{"compound": "unsupported (001) nanosheet comprising 6 cationic layers of orthorhombic Pca21-HfO2", "system": "polar axis c, 1×2 cell, with 2 × (OH⁻ added on the positive face and H⁺ added on the negative face), doped with 1 La for Hf and 1 F for O per 52 Å² cell, dopants in the outermost cation layer at the polarization's negative face", "method": "one-shot HSE06 on r2SCAN+rVV10 orbitals and geometries", "remark": "the same calculation in r2SCAN+rVV10 missed its lab check", "segregation energy from the film's middle (negative if favorable) [eV per La]": -1.963}
{"compound": "T-phase (P42/nmc) Hf0.5Zr0.5O2 (101) film with 6 layers of metal ions and vacuum on both sides", "system": "indexed on a 3.6 × 3.6 × 5.2 Å cell, Hf and Zr in alternate planes, bare, doped with 1 La for Hf and 1 interstitial H per 45 Å² cell, dopants in the second cation layer", "method": "one-shot HSE06 on r2SCAN+rVV10 orbitals and geometries", "remark": "the same calculation in r2SCAN+rVV10 missed its lab check; the doped film is only metastable; the doped film is only metastable with the dopants in the middle", "segregation energy from the film's middle (negative if favorable) [eV per La]": -0.410}
{"compound": "unsupported (100) nanosheet comprising 6 cationic layers of orthorhombic Pca21-ZrO2", "system": "polar axis c, 1×2 cell, bare, doped with 1 La for Zr and 1 interstitial H per 51 Å² cell, dopants in the outermost cation layer", "method": "r2SCAN on r2SCAN+rVV10 geometries", "remark": "the same calculation in r2SCAN+rVV10 missed its lab check; the doped film is only metastable", "segregation energy from the film's middle (negative if favorable) [eV per La]": -2.372}